Computed values

| Compound | Symmetry | Case | Theory | Remark | Initial-state Y 3d binding-energy shift from the perfect crystal (mean over 6 atoms 3.4 Å from the defect's centre) [eV] | Initial-state Y 3d binding-energy shift from the perfect crystal (mean over 3 atoms 4.0 Å from the defect's centre) [eV] |
|---|---|---|---|---|---|---|
| cubic yttrium oxide | Ia-3 | point defect Zn_Y, charge state -1, at the Y site with 6 O neighbors at 2.28 Å | r²SCAN | such values missed their lab check, which had only other elements | -0.35 | -0.27 |